Relaxed structures from a DFT study of an O vacancy near the interface of Si2N2O on Si(001)

They can include metastable forms and reference structures, such as a clean host or a free molecule. Learned potentials proposed many of the starting structures, and made any amorphous part.

A periodic cell (H16N100O49Si322, charge +1, net moment 1 μB), relaxed in HSE06:
487
Lattice="11.5491 11.5491 0 -11.5491 11.5491 0 -0.0578 0.2343 28.0609" pbc="T T T"
O -4.209 7.491 0.095
O 7.3 7.553 0.061
N -0.116 0.188 0.153
N -0.22 11.772 0.156
N -8.067 14.758 0.398
N 3.512 14.825 0.391
Si -4.998 11.473 0.691
Si 6.651 11.505 0.672
Si -2.046 15.448 0.735
Si -2.063 4.048 0.796
Si 5.845 7.641 0.847
Si -5.668 7.622 0.869
Si 1.319 7.652 0.869
Si 1.396 11.84 0.865
Si -6.459 15.197 0.927
Si 5.105 15.222 0.937
Si 1.345 19.251 0.908
Si -1.102 7.797 1.025
Si -1.838 11.646 0.98
Si 9.819 11.647 0.965
Si -10.105 11.699 1.028
Si -1.081 19.317 1.035
Si 2.087 3.953 1.183
Si 2.081 15.51 1.154
Si 1.902 9.738 1.976
Si -5.585 9.629 2.112
Si 5.976 9.655 2.077
Si -5.717 13.338 2.129
Si 5.872 13.354 2.116
Si -1.943 17.396 2.105
Si 1.88 21.219 2.149
Si -1.949 2.082 2.217
Si 5.575 5.696 2.166
Si -1.954 5.924 2.194
Si 5.586 17.248 2.193
Si -1.768 21.217 2.245
Si -1.788 9.681 2.262
Si -2.006 13.598 2.258
Si 1.909 5.931 2.377
Si 1.693 13.573 2.412
Si 1.911 17.476 2.367
Si 1.691 2.011 2.454
Si 3.899 9.748 3.345
Si -7.634 9.724 3.415
Si -3.924 17.349 3.45
Si -3.939 5.825 3.504
Si 3.836 13.443 3.477
Si -7.718 13.452 3.51
Si -0.07 5.761 3.64
Si -3.76 9.611 3.581
Si 7.798 9.613 3.552
Si 0.116 9.719 3.596
Si -3.905 13.531 3.602
Si 7.689 13.55 3.576
Si -0.082 17.301 3.606
Si 3.829 5.916 3.685
Si -0.17 13.562 3.743
Si 3.821 17.462 3.689
Si 0.068 21.229 3.674
Si -0.174 2.025 3.769
Si -3.862 3.928 4.913
Si -3.874 7.714 4.947
Si -0.002 7.76 4.93
Si -7.678 7.868 4.939
Si 3.872 7.893 4.898
Si -7.716 11.576 4.903
Si -3.845 11.573 4.918
Si 3.834 11.574 4.873
Si 7.719 11.582 4.892
Si -7.705 15.423 4.877
Si 3.843 15.411 4.861
Si -3.875 15.479 4.904
Si -3.862 19.249 4.904
Si -0.021 11.595 5.003
Si 11.509 11.599 5.027
Si -0.062 15.467 5.05
Si -0.029 19.262 4.957
Si -0.06 3.928 5.075
Si 5.769 11.602 6.235
Si 5.749 15.471 6.249
Si 1.943 3.888 6.283
Si -1.937 7.744 6.306
Si -5.783 7.795 6.328
Si 1.939 7.784 6.273
Si 5.772 7.8 6.288
Si -9.623 11.608 6.305
Si -5.786 11.601 6.266
Si -1.957 11.578 6.329
Si 1.936 11.611 6.29
Si 9.578 11.581 6.343
Si 1.94 15.429 6.268
Si -5.799 15.481 6.257
Si -1.999 15.472 6.336
Si -1.958 19.274 6.315
Si 1.924 19.316 6.288
Si -1.997 3.928 6.354
Si 1.949 5.826 7.615
Si 5.741 5.841 7.635
Si 1.928 13.535 7.649
Si 5.763 13.544 7.604
Si -5.786 13.552 7.614
Si 1.946 17.357 7.618
Si 5.743 17.374 7.644
Si -1.953 5.836 7.698
Si -5.789 9.721 7.679
Si -1.967 9.67 7.69
Si 1.908 9.696 7.656
Si 5.77 9.721 7.653
Si 9.576 9.662 7.689
Si -9.622 13.537 7.657
Si -1.961 13.531 7.66
Si 9.584 13.533 7.672
Si -1.964 17.369 7.7
Si 1.899 21.236 7.663
Si -0.016 1.996 8.998
Si -3.892 5.827 9.031
Si 0.02 5.8 8.985
Si 3.83 5.82 9.014
Si -7.722 9.713 9.028
Si -0.012 9.69 9.019
Si 3.839 9.718 9.014
Si -3.886 13.549 9.009
Si -0.014 13.545 8.991
Si 7.657 13.549 9.012
Si -7.699 13.568 8.997
Si 3.852 13.566 8.99
Si 0.013 17.339 8.983
Si -3.9 17.374 9.031
Si 3.829 17.357 9.018
Si -0.02 21.232 9.023
Si -3.887 9.717 9.057
Si 7.658 9.715 9.053
Si 0.011 7.723 10.322
Si 3.831 7.76 10.328
Si 0.008 19.263 10.321
Si 3.827 19.298 10.332
Si -0.002 3.897 10.397
Si -3.901 7.761 10.357
Si 7.648 7.76 10.356
Si -11.566 11.638 10.363
Si -0.014 11.642 10.36
Si -7.713 11.675 10.37
Si -3.887 11.666 10.406
Si 3.842 11.675 10.365
Si 7.662 11.664 10.404
Si -3.886 15.443 10.413
Si -0.003 15.441 10.398
Si 3.82 15.446 10.417
Si 7.665 15.446 10.413
Si -7.73 15.454 10.414
Si -1.932 7.733 11.632
Si -1.933 19.272 11.633
Si -5.825 7.725 11.703
Si 5.725 7.733 11.703
Si 1.923 7.766 11.69
Si -9.637 11.713 11.722
Si -1.933 11.659 11.721
Si 1.915 11.718 11.717
Si 9.615 11.654 11.724
Si 1.919 19.304 11.692
Si -1.934 3.893 11.761
Si 1.897 3.902 11.812
Si -5.82 11.679 11.768
Si 5.732 11.683 11.768
Si -5.814 15.43 11.787
Si -1.935 15.44 11.761
Si 1.896 15.445 11.814
Si 5.736 15.431 11.789
Si -9.643 9.74 12.948
Si -1.924 9.663 12.94
Si 1.907 9.752 12.949
Si -1.923 21.201 12.94
Si -5.852 9.678 12.977
Si 5.701 9.686 12.98
Si -1.975 5.865 13.052
Si 1.922 5.878 13.108
Si -5.798 17.372 13.102
Si -1.971 17.406 13.058
Si 1.921 17.419 13.115
Si 5.746 17.367 13.11
Si -1.892 1.982 13.174
Si -1.891 13.532 13.176
Si -5.828 13.561 13.249
Si -9.66 13.547 13.257
Si 1.89 13.546 13.262
Si 5.722 13.564 13.252
Si 7.671 9.548 14.198
Si -3.882 9.553 14.195
Si -7.772 9.692 14.326
Si 3.779 9.72 14.326
Si -0.002 9.851 14.271
Si -0.002 21.374 14.27
Si -0.058 6.012 14.379
Si -0.055 17.543 14.392
Si -3.874 5.783 14.46
Si 3.857 5.816 14.492
Si -3.817 13.493 14.52
Si 7.733 13.496 14.521
Si -3.875 17.329 14.461
Si 3.852 17.352 14.505
Si -0.032 2.045 14.683
Si -7.758 13.535 14.697
Si 3.792 13.54 14.704
Si -0.033 13.598 14.69
Si -3.891 11.373 15.588
Si 7.66 11.373 15.585
Si -3.958 7.761 15.716
Si 3.785 7.827 15.695
Si -0.029 8.027 15.653
Si -3.948 19.304 15.721
Si 3.773 19.354 15.715
Si -0.023 19.553 15.666
Si -0.005 4.205 15.831
Si -3.737 3.898 15.897
Si -7.745 11.434 15.891
Si -0.11 11.51 15.948
Si 3.801 11.452 15.91
Si -3.734 15.444 15.897
Si 0 15.744 15.856
Si -0.112 23.042 15.93
Si 3.823 4.013 16.058
Si 3.806 15.556 16.081
Si -2.01 8.253 16.889
Si -5.702 10.688 16.892
Si 5.85 10.69 16.889
Si -2 19.784 16.902
Si 1.863 7.913 17.044
Si 5.655 8.177 17.044
Si -5.9 8.177 17.051
Si 1.852 19.411 17.083
Si -9.713 11.078 17.226
Si -2.189 11.139 17.165
Si 9.364 11.128 17.157
Si -5.649 15.208 17.228
Si 5.892 15.216 17.228
Si -1.821 4.443 17.304
Si 1.815 4.667 17.269
Si 1.833 11.127 17.267
Si -1.825 15.985 17.315
Si 1.8 16.192 17.331
N 1.706 6.341 17.96
N 1.913 9.472 17.988
N -2.458 9.609 18.044
N 9.093 9.602 18.039
O -2.285 12.56 18.022
O 9.275 12.554 18.013
N 1.685 17.854 18.033
N 1.912 20.989 17.982
H -1.509 3.386 18.288
N -5.475 13.736 18.268
N 6.077 13.739 18.268
H -1.516 14.919 18.29
O 1.524 3.499 18.411
Si -1.792 6.616 18.43
O 5.32 7.245 18.399
O -6.225 7.261 18.417
O 1.506 15.047 18.492
Si -1.783 18.151 18.458
N -9.605 12.183 18.565
N 1.935 12.205 18.638
N -5.243 16.223 18.628
N 6.296 16.236 18.629
Si -5.4 12.039 18.729
Si 6.151 12.04 18.727
N -3.291 7.18 19.085
N -3.285 18.727 19.096
Si 1.725 2.187 19.324
Si 5.504 5.968 19.401
Si 1.728 13.761 19.439
Si 5.495 17.53 19.42
Si -3.258 8.873 19.47
Si 8.297 8.873 19.469
Si -2.719 13.008 19.505
Si 8.821 12.988 19.493
Si -4.93 14.796 19.521
Si 6.624 14.808 19.509
Si 1.127 6.626 19.584
N -0.517 7.107 19.578
N -6.701 11.212 19.603
N 4.852 11.212 19.594
N -0.532 18.615 19.637
Si 1.678 9.493 19.697
Si -8.241 11.888 19.695
Si 3.32 11.902 19.733
Si 1.108 18.117 19.682
Si 1.661 21.015 19.687
H -3.644 6.694 19.903
O -4.738 9.412 19.946
O 6.804 9.381 19.936
N -4.075 12.036 19.898
N 7.481 12.011 19.897
N -8.202 13.595 19.931
H -3.643 18.245 19.912
N 4.116 5.12 19.988
N 3.367 13.606 19.997
N 8.219 14.545 19.977
N -3.329 14.564 19.988
N 4.101 16.695 20.006
O 0.087 21.223 20.032
O 0.107 9.696 20.064
N 2.119 7.932 20.316
N 2.104 19.471 20.344
O -1.442 12.726 20.459
O 10.067 12.669 20.477
N 1.351 5.353 20.633
N -9.039 10.653 20.624
Si -7.464 14.953 20.637
Si -0.698 8.427 20.691
Si 5.503 10.019 20.743
N 2.562 10.636 20.661
Si 4.11 14.98 20.675
Si -0.703 19.971 20.711
N 0.735 2.489 20.787
O -5.292 6.493 20.826
O 6.261 6.478 20.804
Si -6.045 10.034 20.764
N 1.328 16.876 20.787
N -2.314 8.817 20.928
N 0.795 14.052 20.943
O -5.879 14.646 20.856
O 5.7 14.683 20.853
N -2.314 20.4 20.928
Si 2.977 5.474 21.189
Si 2.985 17.042 21.244
N -6.835 8.614 21.446
N 4.723 8.596 21.445
Si 1.256 3.929 21.541
Si -0.729 2.066 21.55
Si -4.087 11.905 21.616
Si 7.482 11.885 21.62
Si -0.714 13.624 21.599
Si -3.131 14.815 21.698
Si 8.404 14.794 21.688
O -1.533 3.492 21.751
N 2.959 3.865 21.811
Si 3.07 8.129 21.794
O -1.521 15.046 21.801
Si 1.331 15.463 21.792
Si 3.061 19.702 21.814
N 3.045 15.45 21.883
N 6.005 11.136 21.984
N -5.575 11.188 22.011
H -3.871 4.425 22.141
Si -5.656 7.469 22.099
Si 5.921 7.456 22.077
H -3.873 15.989 22.139
O -0.047 8.141 22.158
O -0.036 19.736 22.178
Si 2.432 10.749 22.342
Si -9.153 10.816 22.299
N -2.867 10.987 22.354
N 8.66 10.976 22.435
N 3.068 6.559 22.48
Si -2.869 9.304 22.468
Si 8.688 9.289 22.487
N -3.528 13.328 22.511
N 8.029 13.311 22.526
N 3.043 18.151 22.52
N 7.186 8.447 22.732
N -4.403 8.519 22.718
O -7.999 11.791 22.795
O 1.095 11.443 22.857
O -10.478 11.504 22.867
O 3.625 11.602 22.942
N 2.519 9.197 23.005
N -8.985 9.289 22.99
N 0.674 4.31 23.136
N -0.82 1.475 23.192
N -0.8 12.968 23.215
Si -6.463 11.913 23.262
Si 5.171 11.856 23.261
N 5.422 6.376 23.436
Si -2.42 12.275 23.414
Si 9.16 12.27 23.447
N 5.145 13.572 23.362
H 6.018 14.079 23.356
N 0.796 15.798 23.446
N -6.187 6.41 23.462
N -6.497 13.614 23.525
H -5.675 14.196 23.482
H -4.822 8.932 23.55
Si -0.469 8.023 23.711
H 6.861 8.682 23.667
Si -0.445 19.619 23.741
O -3.643 6.135 23.833
Si 0.701 1.097 23.948
Si 3.832 5.99 23.932
N -1.046 6.461 23.922
N -1.808 9.108 23.904
Si 0.817 12.651 23.895
O -3.581 17.614 23.912
N -1.815 20.658 23.903
N 2.206 13.685 23.972
Si 3.764 17.529 23.988
N -1.002 18.049 23.965
N 2.009 2.261 24.177
Si -0.37 4.981 24.238
Si 1.836 3.948 24.318
Si 3.876 14.148 24.308
N 3.478 4.332 24.391
N 3.504 15.867 24.443
Si -0.236 16.639 24.436
Si -7.802 14.144 24.474
Si -5.045 6.017 24.614
Si -5.011 17.49 24.613
Si 2.076 9.238 24.658
Si 1.898 15.242 24.684
Si 2.184 20.915 24.654
Si -2.393 6.002 24.795
N 0.859 7.982 24.817
N -6.176 11.357 24.842
N 5.642 11.414 24.826
H 1.43 10.484 24.946
N -3.028 11.573 24.91
Si -2.32 17.535 24.876
N 0.877 19.764 24.851
N -1.795 4.382 24.969
H -9.78 10.707 24.957
H -6.376 10.412 25.14
H 5.757 10.461 25.132
N 8.848 11.629 25.06
N -1.685 15.932 25.057
O -5.017 15.993 25.228
Si -2.336 10.041 25.269
Si 9.247 9.957 25.33
O 6.584 16.082 25.258
N 3.252 6.739 25.369
O -11.225 12.094 25.432
N 3.205 18.341 25.408
O 0.569 12.279 25.456
N 0.939 5.044 25.577
O -8.109 9.298 25.748
Si 1.558 6.734 25.779
O 6.4 7.057 25.789
O -5.13 7.167 25.767
O 3.278 9.26 25.804
N 0.706 17.044 25.869
Si 1.512 18.52 25.872
O 7.9 9.227 25.963
N 4.201 13.61 25.967
O -3.464 9.219 26.112
Si -6.162 12.512 26.104
Si 5.569 12.582 26.073
N -7.542 13.552 26.083
O -2.645 6.735 26.21
N -4.72 13.495 26.168
N 7.027 13.566 26.182
O -1.121 10.492 26.257
N -1.774 13.292 26.326
N 1.674 14.771 26.348
O -2.618 18.352 26.257
H -1.237 21.372 26.338
Si -3.309 12.526 26.378
Si 8.48 12.629 26.446
N -1.617 2.033 26.534
Si -1.859 3.704 26.512
Si -0.579 12.034 26.534
Si -1.798 14.987 26.463
Si -3.866 7.744 26.602
Si -4.683 15.163 26.612
Si 6.892 15.232 26.63
Si -3.909 19.3 26.568
Si 3.466 7.884 26.657
Si 3.538 19.493 26.657
Si -0.042 1.372 26.78
N 1.213 2.595 26.926
Si 2.985 13.948 27.145
Si 0.791 4.22 27.322
N 1.912 7.408 27.347
Si 0.814 15.933 27.266
Si -8.674 13.721 27.366
N -3.19 15.437 27.381
N 1.977 19.208 27.393
N -3.225 4.078 27.455
O -6.087 11.634 27.479
O 5.576 11.707 27.453
O -5.809 15.747 27.572
O 5.722 15.749 27.564
N -0.824 4.415 27.669
O -6.854 8.011 27.746
O 4.618 7.997 27.748
H -1.582 8.131 27.679
N -0.759 15.526 27.702
O 2.427 12.529 27.772
N -3.404 11.834 28.013
N 8.273 11.846 28.01
O -8.943 12.23 27.997

A periodic cell (H16N100O49Si322), relaxed in HSE06:
487
Lattice="11.5491 11.5491 0 -11.5491 11.5491 0 -0.0578 0.2343 28.0609" pbc="T T T"
O -4.215 7.493 0.097
O 7.269 7.503 0.054
N -0.112 0.187 0.159
N -0.215 11.769 0.162
N -8.066 14.759 0.406
N 3.514 14.82 0.4
Si -4.999 11.476 0.699
Si 6.658 11.494 0.674
Si -2.044 15.499 0.742
Si -1.184 19.349 0.71
Si -2.062 4.038 0.804
Si 5.832 7.627 0.848
Si -5.678 7.624 0.87
Si 1.315 7.651 0.875
Si 1.4 11.837 0.875
Si -6.459 15.199 0.941
Si 5.107 15.219 0.944
Si 1.243 19.248 0.896
Si -1.105 7.798 1.034
Si 9.823 11.605 0.984
Si -10.101 11.684 1.034
Si -1.837 11.66 0.988
Si 2.087 3.948 1.194
Si 2.085 15.521 1.163
Si 1.906 9.736 1.983
Si -1.91 17.499 2.049
Si -5.591 9.63 2.116
Si 5.993 9.643 2.079
Si -5.714 13.339 2.139
Si 5.875 13.349 2.119
Si 1.871 21.194 2.139
Si -1.945 2.063 2.214
Si 5.581 5.693 2.181
Si -1.955 5.92 2.198
Si -1.999 13.623 2.249
Si 5.579 17.249 2.196
Si -1.73 21.13 2.198
Si -1.788 9.688 2.265
Si 1.911 5.929 2.381
Si 1.693 13.578 2.414
Si 1.9 17.5 2.357
Si 1.69 2.002 2.457
Si 3.911 9.745 3.344
Si -7.648 9.725 3.409
Si -3.883 17.356 3.422
Si -3.943 5.825 3.505
Si 7.841 9.606 3.528
Si -7.719 13.45 3.516
Si 3.837 13.443 3.478
Si -0.069 5.76 3.643
Si -3.762 9.612 3.581
Si 0.116 9.719 3.599
Si -3.894 13.536 3.601
Si 7.696 13.545 3.576
Si -0.097 17.301 3.582
Si 3.831 5.913 3.691
Si -0.17 13.568 3.745
Si 3.806 17.46 3.684
Si 0.059 21.232 3.661
Si -0.174 2.017 3.773
Si -3.862 3.925 4.912
Si -3.874 7.715 4.947
Si -0.002 7.76 4.931
Si -7.68 7.866 4.933
Si 3.876 7.893 4.901
Si -7.715 11.571 4.905
Si -3.842 11.577 4.917
Si 3.839 11.572 4.872
Si 7.729 11.568 4.88
Si -7.703 15.421 4.882
Si 3.844 15.413 4.862
Si -3.865 15.492 4.891
Si -3.854 19.248 4.89
Si -0.026 19.26 4.938
Si -0.019 11.599 5.003
Si 11.516 11.588 5.026
Si -0.057 15.48 5.041
Si -0.058 3.923 5.074
Si 5.779 11.598 6.228
Si 5.75 15.468 6.249
Si 1.944 3.886 6.286
Si -1.937 7.744 6.307
Si -5.786 7.795 6.324
Si 1.941 7.784 6.274
Si 5.783 7.799 6.281
Si -9.621 11.609 6.307
Si -5.783 11.603 6.265
Si -1.955 11.579 6.329
Si 1.939 11.611 6.289
Si 9.583 11.579 6.338
Si 1.94 15.428 6.266
Si -5.788 15.483 6.25
Si -1.992 15.472 6.329
Si -1.952 19.273 6.304
Si 1.919 19.314 6.28
Si -1.996 3.927 6.353
Si 1.95 5.825 7.615
Si 5.745 5.842 7.63
Si 5.774 9.719 7.649
Si 1.933 13.535 7.647
Si 5.768 13.54 7.601
Si -5.781 13.556 7.611
Si 1.947 17.358 7.614
Si 5.744 17.374 7.642
Si -1.952 5.835 7.697
Si -5.788 9.721 7.676
Si -1.965 9.67 7.69
Si 1.91 9.696 7.656
Si 9.578 9.658 7.683
Si -9.618 13.535 7.66
Si -1.959 13.533 7.658
Si 9.585 13.529 7.67
Si -1.961 17.37 7.693
Si 1.901 21.233 7.659
Si -0.014 1.994 8.997
Si -3.892 5.826 9.03
Si 0.021 5.8 8.985
Si 3.835 5.82 9.012
Si -7.722 9.713 9.025
Si -0.011 9.689 9.019
Si 3.843 9.717 9.012
Si 7.662 9.714 9.049
Si -3.883 13.549 9.009
Si -0.011 13.545 8.989
Si 7.66 13.547 9.011
Si -7.694 13.571 8.996
Si 3.856 13.563 8.988
Si 0.015 17.339 8.979
Si -3.896 17.373 9.028
Si 3.829 17.357 9.015
Si -0.019 21.231 9.019
Si -3.887 9.717 9.056
Si 0.012 7.723 10.321
Si 3.834 7.759 10.326
Si 0.009 19.262 10.319
Si 3.829 19.298 10.33
Si -0.001 3.896 10.396
Si -3.9 7.761 10.357
Si 7.65 7.759 10.354
Si -11.564 11.636 10.361
Si -0.013 11.643 10.359
Si -7.711 11.675 10.367
Si -3.886 11.666 10.405
Si 3.844 11.673 10.364
Si 7.664 11.662 10.403
Si -3.884 15.444 10.411
Si -0.001 15.441 10.396
Si 3.822 15.445 10.414
Si 7.666 15.444 10.412
Si -7.727 15.455 10.414
Si -1.931 7.732 11.632
Si -1.932 19.272 11.631
Si -5.825 7.725 11.703
Si 5.727 7.732 11.701
Si 1.925 7.766 11.689
Si -9.636 11.713 11.72
Si -1.933 11.659 11.72
Si 1.917 11.717 11.716
Si 9.616 11.652 11.723
Si 1.92 19.304 11.691
Si -1.932 3.893 11.76
Si 1.898 3.901 11.811
Si -5.819 11.678 11.768
Si 5.735 11.682 11.767
Si -5.812 15.431 11.787
Si -1.933 15.44 11.76
Si 1.898 15.445 11.812
Si 5.737 15.431 11.788
Si -9.642 9.74 12.948
Si -1.924 9.663 12.941
Si 1.907 9.751 12.949
Si -1.922 21.2 12.94
Si -5.852 9.677 12.977
Si 5.702 9.685 12.979
Si -1.974 5.864 13.052
Si 1.923 5.878 13.107
Si -5.797 17.372 13.102
Si -1.971 17.406 13.058
Si 1.922 17.419 13.114
Si 5.746 17.367 13.109
Si -1.891 1.981 13.173
Si -1.891 13.532 13.176
Si -5.827 13.561 13.249
Si -9.659 13.547 13.256
Si 1.891 13.546 13.261
Si 5.723 13.563 13.251
Si 7.672 9.547 14.198
Si -3.883 9.553 14.195
Si -7.773 9.692 14.327
Si 3.779 9.719 14.326
Si -0.002 9.85 14.271
Si -0.001 21.374 14.271
Si -0.057 6.012 14.38
Si -0.055 17.544 14.391
Si -3.874 5.783 14.46
Si 3.857 5.816 14.492
Si -3.817 13.493 14.521
Si 7.734 13.495 14.521
Si -3.874 17.329 14.461
Si 3.852 17.352 14.505
Si -0.032 2.045 14.684
Si -7.758 13.534 14.697
Si 3.793 13.54 14.704
Si -0.033 13.598 14.69
Si -3.893 11.373 15.589
Si 7.66 11.372 15.585
Si -3.959 7.76 15.716
Si 3.784 7.827 15.696
Si -0.03 8.027 15.655
Si -3.948 19.304 15.721
Si 3.771 19.354 15.717
Si -0.023 19.553 15.668
Si -0.005 4.205 15.832
Si -3.737 3.898 15.897
Si -7.747 11.434 15.894
Si -0.11 11.51 15.948
Si 3.801 11.451 15.91
Si -3.735 15.443 15.898
Si -0.001 15.745 15.856
Si -0.112 23.041 15.932
Si 3.822 4.014 16.059
Si 3.807 15.556 16.081
Si -2.011 8.253 16.89
Si -5.704 10.687 16.894
Si 5.851 10.69 16.891
Si -2.001 19.783 16.904
Si 1.861 7.913 17.046
Si 5.654 8.177 17.045
Si -5.901 8.176 17.052
Si 1.851 19.411 17.086
Si -9.714 11.078 17.23
Si -2.191 11.137 17.166
Si 9.363 11.127 17.159
Si -5.651 15.207 17.23
Si 5.892 15.216 17.229
Si -1.822 4.443 17.305
Si 1.814 4.667 17.272
Si 1.833 11.126 17.267
Si -1.826 15.985 17.314
Si 1.8 16.193 17.331
N 1.704 6.341 17.962
N 1.911 9.472 17.989
N -2.461 9.609 18.046
N 9.092 9.602 18.041
O -2.286 12.557 18.023
O 9.274 12.552 18.015
N 1.684 17.854 18.034
N 1.911 20.989 17.986
H -1.509 3.386 18.288
N -5.478 13.735 18.27
N 6.077 13.738 18.267
H -1.515 14.919 18.289
O 1.525 3.497 18.413
Si -1.794 6.616 18.433
O 5.319 7.244 18.399
O -6.225 7.258 18.417
O 1.505 15.045 18.488
Si -1.785 18.15 18.459
N -9.606 12.183 18.57
N 1.935 12.204 18.637
N -5.245 16.222 18.63
N 6.297 16.236 18.63
Si -5.403 12.038 18.733
Si 6.151 12.039 18.729
N -3.293 7.181 19.087
N -3.286 18.727 19.096
Si 1.724 2.187 19.329
Si 5.502 5.968 19.404
Si 1.728 13.76 19.438
Si 5.495 17.529 19.422
Si -3.261 8.875 19.473
Si 8.296 8.872 19.472
Si -2.72 13.005 19.507
Si 8.821 12.987 19.495
Si -4.932 14.795 19.523
Si 6.625 14.806 19.509
Si 1.125 6.627 19.588
N -0.52 7.108 19.58
N -6.703 11.211 19.607
N 4.85 11.211 19.595
N -0.533 18.611 19.637
Si 1.676 9.494 19.699
Si -8.244 11.887 19.702
Si 3.319 11.901 19.733
Si 1.108 18.114 19.685
Si 1.66 21.013 19.692
H -3.648 6.695 19.904
O -4.741 9.411 19.95
O 6.802 9.381 19.939
N -4.076 12.033 19.9
N 7.48 12.01 19.898
N -8.203 13.594 19.936
H -3.646 18.245 19.913
N 4.114 5.12 19.99
N 3.368 13.605 19.994
N 8.22 14.544 19.977
N -3.33 14.561 19.984
N 4.103 16.692 20.006
O 0.085 21.218 20.034
O 0.104 9.696 20.064
N 2.116 7.933 20.317
N 2.103 19.469 20.345
O -1.443 12.724 20.46
O 10.069 12.669 20.476
N 1.348 5.352 20.634
N -9.041 10.652 20.63
Si -7.466 14.953 20.642
Si -0.701 8.428 20.694
Si 5.501 10.02 20.748
N 2.558 10.638 20.663
Si 4.111 14.977 20.676
Si -0.706 19.966 20.714
N 0.734 2.49 20.79
O -5.294 6.494 20.827
O 6.257 6.481 20.804
Si -6.047 10.034 20.772
N 1.332 16.869 20.785
N -2.317 8.82 20.93
N 0.796 14.047 20.94
O -5.881 14.645 20.857
O 5.702 14.679 20.852
N -2.317 20.399 20.93
Si 2.974 5.475 21.192
Si 2.987 17.038 21.247
N 4.718 8.598 21.446
Si 1.254 3.929 21.547
N -6.838 8.614 21.45
Si -0.731 2.065 21.554
Si -4.089 11.906 21.62
Si 7.481 11.884 21.623
Si -0.713 13.623 21.6
Si -3.131 14.815 21.695
Si 8.403 14.793 21.69
O -1.534 3.492 21.751
N 2.957 3.866 21.814
Si 3.066 8.13 21.797
O -1.522 15.044 21.795
Si 1.335 15.455 21.794
Si 3.058 19.7 21.819
N 3.05 15.446 21.884
N 6.002 11.14 21.985
N -5.577 11.191 22.016
H -3.872 4.424 22.139
Si -5.659 7.468 22.104
Si 5.917 7.458 22.081
H -3.876 15.989 22.126
O -0.052 8.142 22.16
O -0.038 19.722 22.176
Si -9.156 10.812 22.308
Si 2.429 10.753 22.345
N -2.869 10.989 22.358
N 8.66 10.976 22.435
N 3.06 6.561 22.482
Si -2.872 9.306 22.472
Si 8.687 9.288 22.492
N -3.53 13.33 22.511
N 8.028 13.311 22.526
N 3.045 18.148 22.52
N 7.184 8.445 22.737
N -4.405 8.518 22.72
O -7.999 11.784 22.802
O -10.479 11.511 22.867
O 1.096 11.453 22.859
O 3.625 11.603 22.943
N 2.512 9.2 23.005
N -8.993 9.284 22.995
N 0.671 4.311 23.139
N -0.822 1.475 23.193
N -0.802 12.97 23.217
Si -6.465 11.914 23.27
Si 5.17 11.862 23.265
N 5.412 6.382 23.435
Si -2.421 12.278 23.418
N 5.135 13.578 23.365
H 6.008 14.085 23.373
N 0.796 15.788 23.435
N -6.188 6.408 23.464
Si 9.158 12.269 23.453
N -6.502 13.617 23.525
H -5.678 14.198 23.485
H -4.815 8.915 23.564
Si -0.475 8.023 23.714
H 6.875 8.656 23.684
Si -0.455 19.599 23.739
O -3.645 6.131 23.836
Si 3.826 5.994 23.936
N -1.052 6.461 23.923
N -1.812 9.111 23.907
Si 0.817 12.659 23.902
O -3.597 17.575 23.863
N -1.015 18.026 23.948
N -1.814 20.651 23.898
Si 0.7 1.1 23.953
N 2.199 13.695 23.983
Si 3.761 17.532 23.996
N 2.009 2.265 24.177
Si -0.373 4.982 24.243
Si 1.833 3.95 24.324
Si 3.865 14.151 24.317
N 3.475 4.337 24.393
Si -0.243 16.621 24.421
Si -7.804 14.149 24.48
N 3.499 15.872 24.452
Si -5.048 6.015 24.619
Si -5.012 17.511 24.612
Si 2.068 9.239 24.66
Si 1.889 15.261 24.707
Si 2.163 20.898 24.661
Si -2.397 6.001 24.8
N 0.853 7.981 24.818
N 5.644 11.416 24.826
Si -2.341 17.492 24.836
N 0.868 19.735 24.843
H 1.414 10.482 24.941
N -6.177 11.363 24.851
N -3.03 11.578 24.914
N -1.796 4.383 24.975
H -9.828 10.682 24.955
N -1.686 15.902 25.038
H 5.777 10.463 25.126
N 8.848 11.628 25.06
H -6.386 10.421 25.152
O -5.03 16.023 25.248
Si -2.339 10.046 25.274
Si 9.28 9.959 25.337
O 6.583 16.081 25.264
N 3.245 6.743 25.37
O -11.222 12.102 25.436
N 3.204 18.349 25.407
O 0.565 12.275 25.458
N 0.935 5.045 25.579
O 6.416 7.116 25.749
Si 1.551 6.735 25.783
O -5.13 7.168 25.766
O -8.135 9.302 25.761
O 3.265 9.264 25.808
N 0.739 17 25.832
Si 1.507 18.504 25.875
O 7.955 9.223 25.998
N 4.202 13.607 25.973
O -3.468 9.221 26.112
Si -6.16 12.522 26.111
Si 5.572 12.581 26.078
N -7.542 13.559 26.087
O -2.648 6.738 26.213
N -4.719 13.507 26.167
N 7.03 13.564 26.184
O -2.656 18.274 26.219
O -1.124 10.492 26.261
N -1.772 13.291 26.338
H -1.168 21.407 26.3
Si -3.31 12.534 26.387
N 1.677 14.751 26.363
N -1.614 2.032 26.535
Si -1.858 3.701 26.518
Si -0.579 12.033 26.543
Si 8.484 12.624 26.453
Si -1.799 14.988 26.47
Si -3.87 7.746 26.605
Si -4.681 15.177 26.621
Si 6.894 15.228 26.637
Si -3.874 19.291 26.58
Si 3.455 7.888 26.66
Si 3.516 19.493 26.672
Si -0.042 1.371 26.791
N 1.215 2.597 26.93
Si 2.989 13.939 27.158
Si 0.791 4.218 27.332
N 1.9 7.409 27.349
Si 0.819 15.923 27.272
Si -8.674 13.723 27.375
N -3.188 15.442 27.383
N 1.964 19.183 27.398
N -3.224 4.077 27.46
O -6.086 11.645 27.484
O 5.58 11.704 27.455
O -5.809 15.748 27.587
O 5.723 15.745 27.569
N -0.825 4.414 27.674
O -6.858 8.018 27.743
H -1.584 8.13 27.686
N -0.76 15.543 27.698
O 4.599 7.997 27.756
O 2.438 12.516 27.784
N -3.406 11.839 28.018
N 8.276 11.843 28.014
O -8.94 12.231 28.001
